Computed values

interstitial H near the interface of SiO2 on 4H-SiC(11-20), 6.8 Å into the 4H-SiC from interface 1, bonded to 1 C + 1 Si at charge +1, bonded to 4 Si at charge -1; HSE06 (remark: one site in one model; a metastable level; this method missed its lab check; includes rebonding); vertical level above valence band of 4H-SiC (charge 0 to +1) -0.19 eV; relaxation energy after the vertical transition (charge 0 to +1) 2.59 eV; mass-weighted displacement ΔQ between the charge states (+1/0) 1.8 amu^½ Å